{"formula": "a-Al2O3 with an AlLu metal gate", "xc": "r²SCAN", "remark": "a learned potential made the glass", "work function of the parted electrode [eV]": 3.065, "unrelaxed work of separation [J/m²]": 2.749}
{"formula": "Ga2AsP (001) (P-4m2) [zincblende (100)]/BiOCl (001) (P4/nmm) stack", "xc": "r2SCAN+rVV10", "work of separation [J/m²]": 0.47, "shortest distance across [Å]": 2.83, "interface dipole [eV]": 0.14}